Simulation summary

hcp zinc by PBEsol => product of resistivity and electron mean free path along the c direction 7.317 10⁻¹⁶ Ω m²
Ti2HfCN2 [I4mm] by r²SCAN+SOC => product of resistivity and electron mean free path along the c direction 18.66 10⁻¹⁶ Ω m²
hexagonal close-packed barium by PBEsol => product of resistivity and electron mean free path along the c direction 27.39 10⁻¹⁶ Ω m², energy relative to the body-centred cubic (bcc) structure 12.62 meV atom⁻¹
IrAgCu2 [P4/mmm] by PBEsol => product of resistivity and electron mean free path along the c direction 7.782 10⁻¹⁶ Ω m²
Na2Au [I4/mcm] by PBEsol => product of resistivity and electron mean free path along the c direction 8.912 10⁻¹⁶ Ω m²
Ni3AgIn2 [P-6m2] by r2SCAN => product of resistivity and electron mean free path along the c direction 11.53 10⁻¹⁶ Ω m²
Ta2NbCN2 [P3m1] by PBEsol (remark: doubtful) => product of resistivity and electron mean free path along the c direction 81.25 10⁻¹⁶ Ω m²
PdNiSi4 [P4/mmm], cell parameters taken from CoNiSi4 by PBEsol => product of resistivity and electron mean free path along the c direction 13.86 10⁻¹⁶ Ω m²
TiTaAg2 [P-6m2], cell parameters taken from TiTaCu2 by r2SCAN => product of resistivity and electron mean free path along the c direction 11.59 10⁻¹⁶ Ω m²
B2 cobalt aluminide, -2% uniaxial deformation along [001] by optB86b-vdW => product of resistivity and electron mean free path along the c direction 18.79 10⁻¹⁶ Ω m², E_strained − E_unstrained 3.725 meV atom⁻¹, σ_uniaxial (tensile > 0) -5.248 GPa
Ti2CuAg [P4/mmm] by PBEsol => product of resistivity and electron mean free path along the c direction 11.20 10⁻¹⁶ Ω m²
copper dialuminide [P-3m1] by PBEsol => product of resistivity and electron mean free path along the c direction 13.75 10⁻¹⁶ Ω m²
titanium hydride [P4_2/mnm] by r2SCAN => product of resistivity and electron mean free path along the c direction 36.57 10⁻¹⁶ Ω m², energy relative to the fluorite phase 210.2 meV atom⁻¹
YSi2 [R-3m], on the lattice of CaSi2 by PBEsol => product of resistivity and electron mean free path along the c direction 26.49 10⁻¹⁶ Ω m²
HfTaVC2 [R3m] by PBEsol => product of resistivity and electron mean free path along the c direction 22.09 10⁻¹⁶ Ω m²
hcp titanium, under an applied pressure of 12 GPa by PBEsol => product of resistivity and electron mean free path along the c direction 8.815 10⁻¹⁶ Ω m²